Calculations on a Zr atom (in C4H13N2OZr; bonded to 2 N and O, and to 2 O of the surface) of the adsorbed product of the step O-Zr(NMe2)3* + H2O → O-Zr(NMe2)2(OH)* + HNMe2 (earlier: Zr(NMe2)4 binds at O-H and loses NMe2 as HNMe2) on hydroxylated (-111) surface of monoclinic ZrO2 with 4.5 bridging OH groups per nm² (coverage 0.75 per nm²) with r2SCAN ΔSCF on r2SCAN+rVV10 geometries (remark: its lab check passed, but had no case like this; its calibration, in a metal, may not carry over; the product may have lower forms; less sure for a transition metal in a compound) yield a core-level Zr 3d5/2 binding energy (from the vacuum level of the adsorbate-free surface, calibrated to one measured line) of 185.57 eV.